Simulation summary

Crystal	Space group	Functional	Remark	E_form [eV per atom]
SrNiAuZn	R3m	SCAN	doubtful: it includes the strain energy of another functional's geometry	-0.44
Y5RuAl4	P4/mmm	AM05	doubtful: it includes the strain energy of another functional's geometry	-0.39